First-principles data

crystal & symmetry & system & experiment & functional & remark & result \\
\hline
TaMoS$_4$ & P$\bar{6}$m2 & - & - & PBE+D3(BJ) & - & a-axis length 3.228 Å; c 11.99 Å \\
ordered Sn$_{0.5}$Ge$_{0.5}$ & R$\bar{3}$m & (0001) surface plane, 7.1 Å film, hydrogen-capped & - & GGA-PBEsol & - & nucleus-to-nucleus film thickness excluding hydrogen atoms 4.126 Å; d$_{min}$ (non-H atoms only) 2.447 Å \\
ordered AlP$_{0.25}$Sb$_{0.75}$ & Pmm2 & Ge$_{P}$ defect, under +2% of biaxial strain in the (001) plane, 1 in 4 & - & GGA-PBE & doubtful: it includes the strain energy of another functional's geometry & substitutional energy 1.5 eV \\
CuPt-ordered AlGaAs2 & R3m & (11-20) surface, 4.0 Å film & - & GGA-PBEsol & - & γ$_{surf}$ 0.6 J m⁻² \\
Pb$_4$SnSe$_5$ & I4/mmm & - & - & PET-MAD-S 1.6 (machine-learned potential) & - & V/N 29 A^3/atom \\
Hf2Ti2AlN3 & P63/mmc & Zr substituting for Hf, 8.33% Zr & - & r2SCAN meta-GGA & - & a-axis length 3.104 Å; c 23.98 Å; mean distance between the dopant and its 6 nearest neighbours 2.266 Å; per-atom volume change ΔV/V$_0$ 0.213 % \\
HfWNi$_4$ & C2/m & (100) surface plane, 3.9 Å film & - & GGA-PBEsol & - & electronic DOS in a window of about ±0.2 eV centered on the Fermi energy 1.210 states/eV per atom \\
NbMoSe$_4$ & P$\bar{6}$m2 & neutral V$_{Mo}$ defect, 24-atom cell, from the pure elements & - & PET-OMat-S (machine-learned potential) & doubtful: it includes the strain energy of another functional's geometry & ΔE$_f$ 4.9 eV \\
costibite CoSbS & Pmn21 & - & - & GGA-PBEsol & - & formation energy per atom -0.5 eV atom⁻¹ \\
B20 cobalt monosilicide & - & Al$_{Si}$ defect, 1 in 16 & - & GGA-PBE & - & a-axis length 4.439 Å; mean distance between the dopant and its 13 nearest neighbours 2.569 Å; per-atom volume change ΔV/V$_0$ 0.670 % \\
Zn2Cd2SSeTe2 & Pm & - & - & r2SCAN meta-GGA & - & computed E$_{gap}$ 0.6 eV \\
copper (Cu) & Fm$\bar{3}$m & (110) surface plane, 3.8 Å film & Cu (Fm-3m): mean surface energy = 1.72 J/m² (solid at melting point) & DFT-LDA & doubtful: it includes the strain energy of another functional's geometry & γ$_{surf}$ 2.1 J m⁻² \\
Hf3C2N & I4/mmm & - & - & PET-MAD-S 1.6 (machine-learned potential) & - & formation energy per atom -1.4 eV atom⁻¹ \\
pyrite-type copper disulphide & - & - & - & GGA-PBE & - & electronic DOS in a window of about ±0.4 eV centered on the Fermi energy 0.506 states/eV per atom \\
MoSiAs & P4/nmm & Sb$_{Si}$ defect, 1 in 8 & - & r2SCAN meta-GGA & - & substitutional energy 2.4 eV \\
La$_3$LuO$_6$ & Cm & neutral Lu$_{i}$ defect, 30-atom cell & - & DFT-LDA & - & largest atomic shift in the host crystal 0.403 Å \\